rock salt RbI (Fm-3m) was studied in LAK, where its E_form equals -1.69 eV per atom. Experimentally, it has a formation enthalpy of -334 kJ/mol (cubic, 298 K).
type-II clathrate Na3Si17 was studied in revPBE+D3, where its E_form equals -0.03 eV per atom.
Within rev-vdW-DF2, Sb2O5 (C2/c) is found to have an E_form of -1.32 eV per atom. Experimentally, it has a formation enthalpy of -232 kcal/mol, or -1.44 eV/atom (298 K).
Na2IrO3 (C2/m) was studied in r2SCANh, where its E_form equals -1.36 eV per atom.
Within DFT-PBEsol, SiI4 (Pa-3) is found to have an E_form of -0.33 eV per atom. In the lab, it shows a formation enthalpy of -189.5 kJ/mol (298 K).
trigonal Cs3Sb2Cl9 (P321) was studied in r2SCAN+rVV10, where its E_form equals -1.72 eV per atom.
Within BLYP, minium (Pb3O4) is found to have an E_form of -1.09 eV per atom. As measured, Pb3O4 (P42/mbc) has a formation enthalpy of -734.7 kJ/mol (tetragonal, 298 K).
YbAgGe (P-62m) was studied in rVV10, where its E_form equals -0.47 eV per atom.
Within B3LYP, rhombohedral Bi2Te3 (R-3m) (remark: it relaxed far from the starting structure) is found to have an E_form of -0.22 eV per atom. Experimentally, it has a formation enthalpy of -77.4 kJ/mol, or -0.16 eV/atom (298 K).
Within vdW-DF2, Mo2C (Pbcn) is found to have an E_form of -0.01 eV per atom. When it is measured, the formation enthalpy is -52.3 kJ/mol (orthorhombic, 298 K).
Within LAK, rhombohedral BiFeO3 (R3c) is found to have an E_form of -1.55 eV per atom.
Within BLYP, alpha-MnAs (P63/mmc) is found to have an E_form of -0.15 eV per atom. In experiments on it, the formation enthalpy is -56.9 kJ/mol (298.15 K).
Within DFT-r2SCAN, FeB-type ZrSi is found to have an E_form of -0.98 eV per atom. Experiment gives it a formation enthalpy of -35.3 kcal/mol (B27, 298 K).
Within HSE06, corrected for spin-orbit coupling, Eu3Sb4S9 (Pnma) is found to have an E_form of -1.04 eV per atom.
CsDyCdSe3 (Cmcm) was studied in rVV10, where its E_form equals -1.36 eV per atom.
Within MACE-MPA-0 (a learned potential that was trained on PBE), at its own relaxed structure and not DFT's, L10 MnPt is found to have an E_form of -0.36 eV per atom.